Computed values

clean Ru(0001) compared with amorphous SiO2 with an OH density of 4.1 nm⁻², initial uptake of tricarbonyl(trimethylenemethane)ruthenium after the inhibitor 1-hexyne (100 Pa; a full layer wherever it stays), at 10 Pa precursor
functional: transition-state theory on r²SCAN+rVV10 (no better than guessing on published processes)
remark: this method missed its lab check on sticking probabilities; first steps on ideal surfaces, not a film's selectivity; one patch of a glass that a learned potential made; the limits are for a further step that takes 1 s or no time; the reference surface relaxed to a lower form; the slab has a lower form; this approach missed its lab check on selectivity; uptake on Ru(0001) may be too low
lower limit of log10 of the uptake rate on Ru(0001) over that on SiO2 (250 °C): -71.6
lower limit of log10 of the uptake rate on Ru(0001) over that on SiO2 (350 °C): -60.0
upper limit of log10 of the uptake rate on Ru(0001) over that on SiO2 (250 °C): -70.1
upper limit of log10 of the uptake rate on Ru(0001) over that on SiO2 (350 °C): -56.7